First-principles data

Task: estimate the ωB97X-D3(BJ) result for the transition state of the gas-phase reaction Ru(C2H5)Cp(CO)2 + Si(CH3)(OSiH3)3 → Ru(CH3)Cp(CO)2 + Si(OSiH3)3(CH2CH3) (singlet path; second reactant: a molecular model of a methyl; surface modeled: a low-k organosilicate).
Answer: absolute value of the imaginary frequency 123 cm⁻¹, d(Ru–H) of the additional bond between the reactants 2.16 Å, Mayer bond order of the additional Ru–H bond between the two reactants 0.12, d(Ru–Si) of the additional bond between the reactants 2.61 Å, Mayer bond order of the additional Ru–Si bond between the two reactants 0.35 and net charge of the first reactant fragment from Hirshfeld population analysis 0.16 e